Calculations on the band of the bend of SiH bonded to three Si (2 modes per cell) at the reacting site after the step AsH3(g) → AsH2* + H* (at the two atoms of one dimer (bare Si and bare Si)) on pristine Si(001)(2×1) (lateral cell size 2.4 nm²) with rev-vdW-DF2 (remark: not checked against measurements; the product may have lower forms) yield an infrared intensity per cell for polarization perpendicular to the surface of 0.1 km/mol. With HSE06 on r2SCAN+rVV10 geometries, we obtain for polar orthorhombic (Pca21) HfO2 with Lu on 6.25% of the cation sites and Ta on 6.25% of the cation sites (zero stress, single Hf28Lu2Ta2O64 SQS, lowest-energy unconstrained switching path found, 32 f.u. reversed) (remark: not checked against measurements) a ferroelectric switching barrier of 69.8 meV per formula unit. With transition-state theory on rev-vdW-DF2//r2SCAN+rVV10, we obtain for the reaction Ru(tmm)(CO)3 → Ru(tmm)(CO)2* + CO (Ru(tmm)(CO)3 = tricarbonyl(trimethylenemethane)ruthenium) at a full inhibitor layer of bis(dimethylamino)dimethylsilane (bound by SiMe2(NMe2)2 + H* → SiC4H12N* + C2H7N; 1.4 per nm²), less one molecule per cell, on Cu2O(100) with a bridging OH density of 5.6 nm⁻², as a model of the native oxide on Cu (1.43 nm² surface unit cell, gas-phase pressure of 10 Pa) (remark: not checked against measurements; an unconfirmed saddle; with estimated vibrations) an Arrhenius E_a of the reaction from the adsorbed state at 250 °C of 1.30 eV, a log10(k/s⁻¹) from the adsorbed state at 250 °C of 0.4, a log10(k_rev/s⁻¹) at 250 °C of 8.4 and a log10 of the fraction of impinging molecules that react at 250 °C of -12.7. With ωB97M-V//ωB97X-D3(BJ), we obtain for the gas-phase ion-pair formation e⁻ + SnMe3(CH2tBu) → SnMe3⁻ + CH2tBu⁺ (rearranged) + e⁻ (remark: not checked against measurements) a 0 K thermochemical threshold energy of 7.72 eV. Calculations on the gas-phase addition pathway from MoO2Cl2 + HI to MoO(OH)Cl2I with ωB97X-D3(BJ) yield a reaction entropy change ΔS at 298 K and a pressure of 1 bar of -135.7 J/(mol K) and a ZPE correction to ΔH_rxn of 15.0 kJ/mol. Calculations on the formation of ring-opened BBB* from cyclo[BBB]* on ruthenium (0001) with optB88-vdW//rev-vdW-DF2 (remark: not checked against measurements) yield a reaction energy at infinite separation of the adsorbed species of -0.90 eV. Calculations on O_i migration in Ir (space group Fm-3m) (exposed to H2O and H2 at 1 bar each, extrapolated from infinite dilution, ignoring compound formation) with r2SCAN+rVV10 + harmonic transition-state theory on rescaled r2SCAN geometries and vibrations (remark: the same calculation in r2SCAN missed its lab check on diffusivities) yield a base-10 logarithm of the permeability in atoms per meter per second at 100 °C of -74.8, a base-10 logarithm of the permeability in atoms per meter per second at 400 °C of -32.3 and a base-10 logarithm of the permeability in atoms per meter per second at 800 °C of -12.5. Calculations on hafnium-doped wurtzite AlN (6.25% of the cation sites) with 2.08% compensating cation vacancies ((0001) film, biaxial strain ε = -2%, one Al44Hf3N48 quasirandom cell, no domain walls) with DFT-LDA (remark: not checked against measurements) yield an e33 of 1.41 C/m2, an e31 of -0.72 C/m2, an e15 of -0.52 C/m2 and an e31,eff of a substrate-clamped thin film of -1.17 C/m2. With HSE06 hybrid DFT, we obtain for an As dangling bond (backed by two Ga and one In) near the interface of Al2O3 on In0.5Ga0.5As(110) (0.6 Å into the In0.5Ga0.5As from interface 1, the upper (110) face of In0.5Ga0.5As against Al2O3, Fermi level at the VBM of In0.5Ga0.5As, against H2 molecules) (remark: one site in one model; the defect moves or rebonds away from this site; not checked against measurements) a formation energy relative to the H-passivated site (q = -1) of -0.16 eV. Calculations on the reaction SiI* → I* + Si* on Si-terminated tetragonal WSi2(112) with r2SCAN+rVV10//rev-vdW-DF2 (remark: the same calculation in rev-vdW-DF2 missed its lab check) yield a barrier height from the adsorbed reactant to the transition state of 0.07 eV. With LC-ωPBE-D3(BJ)/SMD//B3LYP-D4, we obtain for the hydrolysis of the Si–Br bond in Si(SiH3)3–Br (a cluster model of halogen-etched silicon) in aqueous solution (in neat water with 3 additional explicit waters, associative route) (remark: this method missed its lab check; the change with temperature is unreliable; rough, as its top isn't a saddle) a log10 of the per-bond transition state theory rate in s⁻¹ at 80 °C in pure H2O of 8.3 and a log10 of the per-bond transition state theory rate in s⁻¹ at 160 °C in pure H2O of 8.0. Calculations on the post-reaction complex of the silylation RhCl3 + Si2H6 → Rh(SiH3)Cl2 + SiH3Cl in the gas phase (singlet spin state) with ωB97X-D3(BJ) (remark: a ground state's spin is unsure) yield a S − S(separated reactants) at 298 K and 1 bar of -180.3 J/(mol K). Calculations on an O atom (bonded to 2 In and 1 Zn; 3.70 Å from the defect) at interstitial H (charge +1; as a hydroxyl; nearest metals Ga at 2.5 Å, Zn at 2.5 Å, Ga at 2.7 Å, Ga at 3.4 Å and In at 3.4 Å) in InGaZnO4 quenched into the amorphous state at 270 K ps⁻¹ with LAK on r2SCAN geometries (remark: such values missed their lab check; a learned potential made the glass) yield a ¹⁷O quadrupole coupling constant (C_Q) of 3.95 MHz. Calculations on Ti on Si's site at the triple Shockley stacking fault (5,3) on (0001) in SiC (space group P63mc) (4H polytype, Zhdanov numbers counted towards the Si face, charge 0) with PBEsol on rescaled r2SCAN geometries (VASP) (remark: not checked against measurements) yield a stacking-fault segregation energy (site closest to the fault plane, bulk k-site reference, negative if favorable) of 0.055 eV and an E_seg at the lowest-energy site near the fault (referenced to the cubic site in the bulk, negative means bound) of 0.009 eV. Calculations on the second transition state in the aqueous oxidation of the Si-Si bond of SiH(OSiH3)2-SiH3 (a cluster model of silicon's native oxide) by H2O2 (3 further explicit waters, etchant at 1 mol/L, multistep oxidation; at this point: Si-O forms, Si-Si breaks, O-O breaks and H transfer) with B3LYP-D4/C-PCM yield a distance between the central Si and the leaving Si of 2.437 angstrom and an imaginary frequency magnitude of 486 1/cm. Calculations on the H–vacancy complex (H_i–v_C) in diamond (C) (Q = -2, S = 1/2, point group ~Cs) with r2SCAN on HSE06 geometries yield an integrated spin density summed over all C sites of 0.96 electrons and an integrated spin density summed over all H sites of 0.04 electrons.